Compound, Symmetry, Theory, Static index of refraction (electronic only), High-frequency dielectric constant, n at 589 nm, Δn(λ → ∞), Birefringence Δn at 589 nm, V_d
monoclinic Cl6K2NaU, #14, r²SCAN+U shifted to the HSE06 gap, 1.67, 2.78, 1.70, 0.005, 0.005, 21
trigonal CaO9Ra3Ta2, #164, r²SCAN shifted to the HSE06 gap, 2.03, 4.12, 2.07, 0.020, 0.022, 37